First-principles data

isolated slab with 12 metal-atom layers built from bulk P21/c Hf<sub>0.5</sub>Zr<sub>0.5</sub>O<sub>2</sub> in the (011) orientation, layered order with Hf and Zr each on every other plane, no surface passivation | one-shot HSE06 on r2SCAN+rVV10 orbitals and geometries (remark: not checked against measurements) | surface energy (mean of both faces): 1.54 J/m² | ΔE vs. bulk monoclinic (P21/c): 302.1 meV per cation
isolated slab with 10 metal-atom layers built from bulk P21/c ZrO<sub>2</sub> in the (110) orientation, bare surfaces | LDA on r2SCAN+rVV10 geometries (remark: not checked against measurements) | surface energy (mean of both faces): 1.57 J/m² | ΔE vs. bulk monoclinic (P21/c): 376.6 meV per cation | magnitude of the vacuum-level offset between the two faces: 0.00 eV
RuAl in Pm-3m, (4 3 -1) surface, unreconstructed, vicinal to (110) | LDA on rescaled PBEsol geometries (remark: not checked against measurements) | surface energy: 2.85 J/m²
a free-standing (001) film of 6 cation layers cut from tetragonal (P42/nmc) HfO2, indexed on a 3.6 × 3.6 × 5.2 Å cell, with 1 × (O replaced by NH) on each face per 25 Å² cell | r2SCAN on r2SCAN+rVV10 geometries (remark: not checked against measurements; it may have no barrier to the lower form; only metastable) | surface energy (mean of both faces, relative to the crystal and free NH3 and H2O at 0 K): 2.13 J/m² | excess energy over the bulk monoclinic (P21/c) polymorph and free NH<sub>3</sub> and H<sub>2</sub>O molecules at 0 K: 711.8 meV per cation | E<sub>sub</sub> per O replaced by NH (referenced to the clean slab, NH<sub>3</sub> consumed, H<sub>2</sub>O formed, negative if favored): 1.028 eV